crystal & case & functional & remark & triply degenerate eigenvalue of the elastic dipole tensor (q = 0, > 0 for dilatation of the crystal) [eV] \\
\hline
zinc-blende gallium phosphide & point defect $\mathrm{Pd_{i}}$, lowest-energy structure on the migration pathway & DFT (PBEsol) & not checked against measurements & 5.0 \\